CsTl₃Pb₄Br₁₂ [Pm] | revPBE (remark: doubtful: it includes the strain energy of another functional's geometry) | energy of mixing from CsPbBr3 and TlPbBr3 in the Pnma structure: -3.251 meV/atom
Cs3TlPb4Br12 [Pm] | revPBE (remark: doubtful: it includes the strain energy of another functional's geometry) | energy of mixing from CsPbBr3 and TlPbBr3 in the Pnma structure: 1.100 meV/atom